DFT results

r2SCAN on HSE06 geometries predicts that the As vacancy in zinc-blende GaAs [F-43m] (charge 0, spin 1/2, about Cs symmetry, nucleus: Ga with 3 As at 2.50 to 2.63 Å and 1 Ga at 2.90 Å, 3.59 Å from the atom with the most spin, mean of 2 alike) (remark: this charge is never the stable one) has a spin-up minus spin-down electron count in the atom's Voronoi cell of 0.042 electrons.
HSE06 on r2SCAN+rVV10 geometries predicts that P21/c HfO2 co-doped with 3.12% Y on the cation sublattice and 1.56% F on the anion sublattice (σ = 0, single SQS configuration, Hf31YO63F) (remark: not checked against measurements) has a calculated bandgap energy (counting any defect levels) of 5.73 eV.
ωB97M-V/SMD//B3LYP-D4 predicts that the solution-phase reaction H2O2 + GeH2(OH)(SiH3) → H2O + GeH2(OOH)(SiH3) (solvent: water) (1 M undissociated species in pure water, implicit solvent only) (remark: checked against only a few measurements) has a G(products) − G(reactants) at 25 °C of 5.9 kJ/mol and an electronic energy difference ΔEel (products minus reactants) of -5.8 kJ/mol.
r2SCAN on r2SCAN+rVV10 geometries predicts that the reaction B-N + H2O → B-OH + H-N of one molecule with one B-N bond in amorphous Si28B24N54C8H10 cell representing SiBCN with 8 at.% H (selected typical bond: 1.49 Å, target B coordination: 2 N and 1 C, leaving N coordination: 1 B and 2 Si, angles to the bond at that N: 104°, 129°) (remark: barely checked against measurements; the glass is a bond-switching model; this glass's gap and easiest reactions may be those of defects; probably about 0.2 eV too low, to judge by coupled cluster on molecules) has a TS energy (relative to the isolated molecule and bare glass) of 1.19 eV and a transition-state energy above the molecule's lowest state beside the bond of 1.72 eV.
r2SCAN+rVV10//rev-vdW-DF2 gives an adlayer of atomic H on Si-terminated Mo3Si(110) (1.35 nm² cell) (remark: not checked against measurements; lies above a mixture of thinner and denser layers in rev-vdW-DF2) an adsorbate formation energy averaged over the layer, 3.0 nm⁻², with the chemical potential set by H2(g) of -0.11 eV, an adsorbate formation energy averaged over the layer, 5.9 nm⁻², with the chemical potential set by H2(g) of -0.13 eV, an adsorbate formation energy averaged over the layer, 8.9 nm⁻², with the chemical potential set by H2(g) of -0.14 eV and an adsorbate formation energy averaged over the layer, 11.8 nm⁻², with the chemical potential set by H2(g) of -0.16 eV.
RPBE on rescaled r2SCAN geometries predicts that interstitial Cl in hexagonal Ru [P63/mmc] (ground-state site, Cl source: HCl, by-product: H2) (remark: not checked against measurements; the small cell strains the interstitial, raising its energy) has a dissolution energy neglecting zero-point vibrations of 7.78 eV and an energy of dissolution (r2SCAN ZPVE included) of 7.82 eV.
HSE06 gives a Ga vacancy near the interface of Al2O3 on GaN(0001) (0.8 Å into the GaN from interface 1, the Ga face, (0001), of GaN against Al2O3, at a site bonded to 3 N + 1 O) (remark: one site in one model; shallow levels aren't counted; the defect moves or rebonds away from this site; includes a wider rearrangement of the stack) a stable charge state at the VBM of GaN of 4 e and a favored charge state under n-type-limit conditions, EF = EC of GaN of -3 e.
PBEsol (partly with r2SCAN force constants) + T-matrix and Boltzmann transport gives substitutional B on the In site in rhombohedral GaInZnO4 [R3m] (ordered model, charge state 0, off-center B after relaxation, akin to a vacancy–interstitial complex, defect density 1e20 cm^-3, orientational average) (remark: the same calculation in r2SCAN missed its lab check; the real, disordered material conducts heat much less well; probably a little high, from the phonon mesh) a phonon thermal conductivity degradation (T = 300 K) of 31 % and a 1/κ_defective − 1/κ_pristine at room temperature of 19 m K/kW.
r2SCAN on r2SCAN+rVV10 geometries gives an Sc_Al + O_N complex at the (21-30)-plane 180° domain wall in wurtzite AlN (IDB* with kinks 2.5 u.c. apart, migration step = shift of the existing kinks, q = +1, r1 = (0.333, 0.667, 0), r2 = (-0.333, 0.333, 0) (fractional, nonpolar parent cell), A_wall = 82 Å² per defect) (remark: not checked against measurements; uncorrected for its images' field, which can attract the wall) an energy of attraction between the defect and the domain wall (negative if they repel) of 0.176 eV and an abs(E_domain 1 − E_domain 2) of the defect of 0.000 eV.
PBEsol gives the band of the Si-O stretch of OH bonded to Si (mixed with the motion of the slab's own bonds; one mode per cell) at the reacting site after the step O-HfCl3* + H2S → O-HfCl2(SH)* + HCl (earlier: HfCl4 binds at O-H and loses Cl as HCl) on OH-terminated α-cristobalite SiO2(101) with 4.9 single Si-OH groups per nm² (cell covering 1.6 square nanometres) (remark: not checked against measurements; the product may have lower forms) an IR intensity per cell from the dynamic dipole normal to the surface of 43 km/mol.
r2SCAN+SOC gives rock-salt SnP [Fm-3m] (remark: not checked against measurements) a ballistic conductance per unit area across the (001) plane of 0.727 ×10¹⁵ S/m², a ballistic conductance per unit area across the (110) plane of 0.831 ×10¹⁵ S/m², a ballistic conductance per unit area across the (111) plane of 0.875 ×10¹⁵ S/m² and a ballistic conductance per area, mean over all planes of 0.817 ×10¹⁵ S/m².
HSE06 on r2SCAN geometries predicts that carbon on a phosphorus site at an antiphase domain boundary lying on (110) in cubic InP [F-43m] (after a lateral shift from the ideal structure, charge state -1) (remark: not checked against measurements; the reference site may not be converged) has a segregation energy at the site closest to the fault plane (negative = bound) of -0.199 eV.
HSE06 gives substitutional Co on the Al site in w-AlN (remark: less sure for a partly filled d or f shell; a charge may not be stable; the host's gap may be too narrow; this method missed its lab check) a double acceptor level (1-/2-) above Ev of 5.52 eV and a double acceptor level (1-/2-) below Ec of 0.08 eV.
binary-encounter-Bethe (BEB) theory on Hartree-Fock orbitals with an ωB97M-V threshold gives gaseous B2Cl4 (name: diboron tetrachloride) (remark: not checked against measurements) a maximum of the total ionization cross section σ_ion(E) for electron collisions of 14.9 Å² and an electron ionization (EI) cross-section peak energy of 72 eV.
DD-PBE0 on HSE06 geometries predicts that interstitial Ta in m-HfO2 (charge -2, spin 1/2, about C1 symmetry, nucleus: O with 4 Hf at 2.15 to 2.27 Å and 1 Ta at 2.22 Å, 2.22 Å from the atom with the most spin) (remark: this charge is never the stable one) has an isotropic hyperfine interaction with the oxygen-17 nucleus of -5.99 MHz, an anisotropic ¹⁷O hyperfine coupling constant b (A∥ = a + 2b) of -2.18 MHz and a spin-up minus spin-down electron count in the atom's Voronoi cell of 0.035 electrons.
CCSD(T)//PBE0-D3(BJ) predicts that the gas-phase reaction IrCp(CO)2 → Ir(CO)2 + Cp (remark: not checked against measurements; spin-orbit coupling is treated only roughly) has a bond dissociation energy at 298 K (as an enthalpy) of 401.2 kJ/mol.
RPBE//rev-vdW-DF2 gives HCOOH* → HCO* + OH* on Mo(110) (remark: not checked against measurements) a ΔE of reaction with adsorbates at infinite separation of -1.39 eV.
optB88-vdW//r2SCAN+rVV10 gives MoO2Cl2 adsorbed on a full inhibitor layer of (dimethylamino)trimethylsilane (bound by SiMe3(NMe2) + H* → SiC3H9* + C2H7N; 2.0 per nm²) on β-Si3N4(0001) surface terminated with 6.0 OH nm⁻² and 6.0 NH nm⁻² (cell footprint 1.50 nm²) (remark: not checked against measurements; the slab has a lower form) a non-dissociative adsorption energy (negative if bound) of -0.47 eV.
PBEsol gives the Σ21(541)[-111] STGB in fcc Rh (remark: the same calculation in r2SCAN missed its lab check; a lower structure may exist) an excess energy of the grain boundary per unit area of 1.685 J/m².
transition-state theory on r2SCAN+rVV10 predicts that the reaction MoO2Cl2 → MoO2Cl2* (between the inhibitors) at a full inhibitor layer of butylamine (bound by BuNH2 → C4H10N* + ½ H2; 5.6 per nm²) on clean (100)-oriented TiN surface (10 Pa gas pressure, 1.78 nm² cell) (remark: not checked against measurements; from a constrained structure, not a true saddle; the top may be a constrained point on the way into the layer; with estimated vibrations) has a log10 of the frequency factor for reaction of the adsorbed molecule in s⁻¹ at 400 °C of 12.2 and a log10 of the first-order rate constant for reaction of the adsorbed species, in s⁻¹, at 400 °C of 10.2.
transition-state theory on r2SCAN+rVV10 predicts that the reaction Mo(MeCp)(CO)2(NO) → Mo(MeCp)(CO)(NO)* + CO (Mo(MeCp)(CO)2(NO) = dicarbonyl(methylcyclopentadienyl)(nitrosyl)molybdenum) on Cu2O(100) with 5.6 bridging OH per nm² (a model of copper's native oxide) (1.43 nm² cell, gas at 10 Pa) (remark: this method missed its lab check on sticking probabilities; with estimated vibrations) has a log10 of the frequency factor for reaction of the adsorbed molecule in s⁻¹ at 250 °C of 12.2 and a log10 of the first-order rate constant for reaction of the adsorbed species, in s⁻¹, at 250 °C of -0.8.
LAK ΔSCF on r2SCAN geometries gives the metal atom (of those within 4 Å) whose 1s level changes most at interstitial H (charge +1) in amorphous In-Ga-Zn oxide (In:Ga:Zn = 2:1:2) (remark: not checked against measurements; a learned potential made the glass; some sites include a lasting rearrangement of the glass) a 1σ scatter in ΔEB(In 3d) over 6 sites where the atom is In of 0.19 eV.
scalar-relativistic LDA predicts that a pair of neutral Si and Pt atoms in vacuum (lowest electronic state found, relative to the separated-atom limit) (remark: not checked against measurements) has a potential energy of interaction with the atoms 0.25 Å apart of 10147.5 eV, a potential energy of interaction with the atoms 0.3 Å apart of 6487.8 eV, a potential energy of interaction with the atoms 0.35 Å apart of 4357.9 eV, a potential energy of interaction with the atoms 0.4 Å apart of 3031.1 eV, a potential energy of interaction with the atoms 0.45 Å apart of 2152.2 eV and a potential energy of interaction with the atoms 0.5 Å apart of 1554.0 eV.
PBE0-D3(BJ)//ωB97X-D3(BJ) gives dissociative electron capture by gaseous ReO2F3 to give ReO2F2 + F⁻ (remark: not checked against measurements) a 0 K thermochemical threshold energy of 0.83 eV.
PBEsol + transition-state theory with r2SCAN vibrations gives interstitial Hf in HfSi2 [Cmcm] (remark: the same calculation in r2SCAN missed its lab check on diffusion in compounds; its lowest form is Hf on Si's site plus Si interstitial; a lower path may exist) a base-10 logarithm of the c-axis defect diffusivity in cm²/s at 300 °C of -11.4.
PBEsol predicts that tetragonal Mg [I4/mmm] (remark: not checked against measurements; the lattice has imaginary phonons at 295 K in one or more functionals) has a total Fermi surface area, summed over both spins of 36.5 Å⁻², an average carrier speed at the Fermi level of 12.5 ×10⁵ m/s and a Fermi-level DOS per atom of 0.423 states/(eV atom).
r2SCAN-D4//ωB97X-D3(BJ) gives gaseous BCl2(OPh) (name: dichloro(phenoxy)borane) (remark: not checked against measurements) an IE_v of 9.06 eV, an adiabatic ionization energy of 8.62 eV, an adiabatic electron affinity of 0.35 eV and an anion vertical electron detachment energy (VEDE) of 1.79 eV.
HSE06 on r2SCAN+rVV10 geometries gives tetragonal (P42/nmc) HfO2 with Ta on 12.5% of the cation sites and compensating vacancies on 3.12% of the cation sites (stress-free, one quasi-random Hf27Ta4O64 cell) (remark: not checked against measurements; the tetragonal cell is distorted, and is tetragonal only on average) a calculated bandgap energy (counting any defect levels) of 5.34 eV.
LAK on r2SCAN geometries predicts that an O atom (bonded to 2 In and 2 Ga at 2.01 to 2.19 Å) in amorphous In-Ga-Zn-O (In:Ga:Zn = 3:1:1) (defect-free, melt-quenched sample 1) (remark: such values missed their lab check; a learned potential made the glass) has a C_Q (e²qQ/h) of ¹⁷O of -0.72 MHz.
r2SCAN+rVV10 predicts that NF3 adsorbed on Si(100)-(2×1), with one Cl on each dimer atom (coverage 0.85 per nm², intact) (remark: at best metastable, as a reacted form is lower in r2SCAN+rVV10) has a closest nonbonded contact between adsorbate N and surface Cl of 3.40 Å and a largest change in d(F–N) from the free to the adsorbed molecule of 0.002 Å.
r2SCAN gives an O atom (bonded to 4 In; to 3 In without the defect; 3.47 Å from the defect) at an O vacancy holding one H (charge +1; as H on metal; the missing O was bonded to 4 In; nearest metals In at 2.1 Å, In at 2.1 Å, In at 2.4 Å, In at 2.5 Å and In at 3.6 Å) in indium zinc oxide (amorphous, 1 In per 1 Zn) (remark: such values missed their lab check; a learned potential made the glass) a C_Q (e²qQ/h) of ¹⁷O of 3.13 MHz and a quadrupolar asymmetry parameter ηQ of 0.62.
r2SCAN predicts that magnesium at the Σ5 (310)[001] symmetric tilt grain boundary in fcc aluminum (solute swapped for an Al atom 3.0 Å from the plane of the boundary, one per 1.01 nm² of boundary area) (remark: this method missed its lab check) has a solute binding energy relative to a substitutional site in bulk Al, negative if bound of -0.01 eV.